When the HfCl₄···SiH(OSiH₃)₃ reactant complex on the gas-phase pathway to HfHCl₃ + SiCl(OSiH₃)₃ (singlet; second reactant: a molecular model of a hydride; surface modeled: silica) is calculated with PBE0-D3(BJ)//ωB97X-D3(BJ) (remark: not checked against measurements), the enthalpy minus the summed enthalpies of the isolated reactants, all at 298 K is -48.2 kJ mol⁻¹.

We ran DD-r2SCAN on Te on O's site in monoclinic ZrO2 in P21/c (on the O site with 3 Zr neighbours at a mean 2.09 Å, net spin 0 μB at charge 0 and 1 μB at charge -1) (remark: the host also self-traps holes; such values missed their lab check) and found that its 0 K emission peak width (FWHM) for capture of a VBM hole by the -1 charge state is 0.52 eV.

We ran ωB97M-V//r2SCAN+rVV10 on CH2F2 adsorbed on hydroxylated α-Al2O3(0001), with 15.3 bridging OH per nm² (coverage 0.73 per nm², intact) (remark: not checked against measurements) and found that its adsorption energy, defined as E(adsorbate/surface) − E(surface) − E(free adsorbate) is -0.37 eV.

When the gas-phase reaction Ni(Me-amd)2 → NiH(Me-amd) + CH3NC(CH3)NCH2 (Me-amd: N,N'-dimethylacetamidinate) is calculated with ωB97M(2)//ωB97M-V (remark: the same calculation in ωB97M-V missed its lab check on main-group barriers; the saddle lies below the separated products; a bond opens before this saddle, over an unknown barrier; the products need a change of spin), the enthalpy of activation at 298 K for a single step is 115.5 kJ mol⁻¹.

When the gas-phase dissociative electron attachment e⁻ + Mo(CO)2(NO) → Mo(CO)2 + NO⁻ is calculated with r2SCAN-D4//ωB97X-D3(BJ) (remark: not checked against measurements; a ground state's spin is unsure), the minimum energy thermochemically required for the reaction at 0 K is 2.88 eV.

When wurtzite-type Al₀.₇₅Sc₀.₂₅N doped with zinc on 8.33% of the cation sites and oxygen on 8.33% of the anion sites (stress-free, one quasi-random Al32Sc12Zn4N44O4 cell, uniform polarization reversal through the layered hexagonal structure) is calculated with HSE06 on r2SCAN+rVV10 geometries, the computed E_g (at the transition state) is 3.12 eV.

When AlN (300 K, relaxation-time approximation) is calculated with HSE06 (partly with r2SCAN force constants) + Boltzmann transport (3- and 4-phonon and isotope scattering), the phonon mean free path Λ corresponding to a normalized cumulative thermal conductivity of 10% is 45 nm, the phonon mean free path Λ corresponding to a normalized cumulative thermal conductivity of 50% is 280 nm and the phonon mean free path Λ corresponding to a normalized cumulative thermal conductivity of 90% is 4700 nm.

We ran ωB97M-V//ωB97X-D3(BJ) on the gas-phase dissociation PdCl2(PMe3)⁺ → PdCl(PMe3)⁺ + Cl (remark: not checked against measurements) and found that its dissociation energy (T = 0 K) is 1.77 eV.

When orthorhombic (oIII, Pca2_1) Hf₀.₇₅Zr₀.₂₅O₂ with 6.25% of its oxygen sites left vacant without charge compensation (stress-free, one quasi-random Hf24Zr8O60 cell) is calculated with DFT (PBEsol) (remark: not checked against measurements), the cell length a is 5.227 Å, the b-axis lattice parameter is 5.024 Å and the c-axis lattice parameter is 5.017 Å.

We ran rev-vdW-DF2 on the band of the Si-C stretch of CH3 bonded to Si (mixed with the skeletal bend at Si bonded to C and three N; the higher in wavenumber of 2 such; one mode per cell) at the reacting site after the step N-H* + SiMe2(NMe2)2 → N-SiMe(NMe2)2* + CH4 on β-Si₃N₄(0001) with NH₂ and NH coverages of 6.0 and 6.0 nm⁻² (1.5 nm² cell) (remark: such values missed their lab check in r2SCAN+rVV10; the product may have lower forms) and found that its harmonic frequency is 735 1/cm.

When the aqueous conversion of [Cd(C5H7O2)(H2O)5]⁺ (pentagonal bipyramidal, singlet, ligand bound by 2 carbonyl O) to [Cd(C5H7O2)(H2O)4]⁺ (octahedral, singlet, ligand bound by 2 carbonyl O) (balanced by liquid water; ligand, in any protonation state: acetylacetonate) is calculated with ωB97M-V/SMD//B3LYP-D4 with no outer waters (remark: not checked against measurements), the standard Gibbs energy difference (products − reactants) at 25 °C is -19.8 kJ mol⁻¹.

We ran PBE0-D3(BJ) on the gas-phase reaction CH3C(CH3)C(CH3)CH3 → dmbd + H2 (dmbd: 2,3-dimethylbutadiene) (remark: not checked against measurements) and found that its Δ_rH(298 K) is 128.9 kJ mol⁻¹ and its Δ_rS(298 K, 1 bar) is 103 J/(mol K).